{"formula": "tetragonal Zr2AuAl2", "sg": "P4/mbm, no. 127", "xc": "AM05", "D(E) averaged from about 0.2 eV below to about 0.2 eV above EF [states/eV per atom]": 0.377}
{"formula": "rhombohedral HfTeH2", "sg": "R3m, no. 160", "xc": "r2SCAN", "formation enthalpy [eV per atom]": -0.60}
{"formula": "rhombohedral CoNiGe2Si2", "sg": "R-3m, no. 166", "xc": "PBEsol", "lowest zone-center optical phonon frequency (negative if imaginary) [1/cm]": 90.07, "basal-plane ρe-ph at 300 K [μΩ cm]": 9.009, "phonon-limited resistivity along the c axis at 300 K [μΩ cm]": 10.80, "dimensionless electron–phonon coupling λel-ph": 0.241, "electron mean free path at 300 K [nm]": 17.22}
{"formula": "tetragonal HfCd", "sg": "P4/nmm, no. 129", "xc": "SevenNet-0 (machine-learned potential)", "volume per atom [Å^3/atom]": 21.9}
{"formula": "hexagonal TaNbVN3", "sg": "P-6, no. 174", "xc": "HSE06", "D(E) averaged from about 0.2 eV below to about 0.2 eV above EF [states/eV per atom]": 0.144}
{"formula": "Ti2PtPdGa2", "sg": "P-6m2", "case": "at 4 GPa", "xc": "PET-MAD-S 1.6 (machine-learned potential)", "lowest zone-center optical phonon frequency (negative if imaginary) [1/cm]": 76.42}
{"formula": "cubic MgY3C", "sg": "Pm-3m, no. 221", "case": "+2% uniaxial strain along [110]", "xc": "PBEsol", "remark": "without LO-TO splitting", "highest-frequency Γ mode without LO–TO splitting [1/cm]": 295}
{"formula": "rock-salt ZrC", "sg": "Fm-3m", "experiment": "bulk modulus 214.2 GPa (NaCl type (B1), 298 K, porous sample, density 6.118 g/cm3)", "xc": "PET-OMAD-S (machine-learned potential)", "incompressibility [GPa]": 230}
{"formula": "tetragonal HfTiAu2", "sg": "P4mm, no. 99", "xc": "PBEsol", "electron-phonon resistivity at 300 K [μΩ cm]": 16.8}
{"formula": "orthorhombic BaAuSi", "sg": "Pmma, no. 51", "case": "on the lattice of SrAuSi", "xc": "rSCAN", "calculated VBM–CBM gap [eV]": 0.00}
{"formula": "rhombohedral Ca2Mg3Au", "sg": "R-3m, no. 166", "xc": "r2SCAN", "isotropically averaged Drude plasma energy [eV]": 5.481, "intraband plasma frequency ωp (E ∥ ab) [eV]": 5.446, "ωp ∥ c [eV]": 5.550, "ρ0λ averaged over transport directions [10⁻¹⁶ Ω m²]": 12.73, "product of resistivity and electron mean free path in the ab plane [10⁻¹⁶ Ω m²]": 12.51, "out-of-plane (c-axis) ρλ product [10⁻¹⁶ Ω m²]": 13.19}
{"formula": "trigonal MgZn7S8", "sg": "P3m1, no. 156", "xc": "r2SCAN+D4", "mean electronic dielectric constant ε∞": 5.156, "polarization-averaged long-wavelength refractive index": 2.271, "double refraction (ne − no)": 0.019}